{"compound": "the reaction CHCHCCHCH* → CHCHCCHC* + H* on Ir(100)", "method": "RPBE//rev-vdW-DF2", "activation energy from the adsorbed reactant [eV]": 1.24}
{"compound": "amorphous Ga-Zn-O with Ga:Zn = 5:1", "system": "O atom (bonded to 3 Ga; 3.62 Å from the defect) at interstitial H (charge +1; as a hydroxyl; nearest metals Ga at 2.4 Å, Zn at 2.6 Å, Ga at 2.6 Å, Zn at 3.1 Å and Ga at 3.1 Å)", "method": "HSE06 on r2SCAN geometries", "remark": "such values missed their lab check; a learned potential made the glass; includes a lasting rearrangement of the glass", "¹⁷O C_Q [MHz]": 6.54}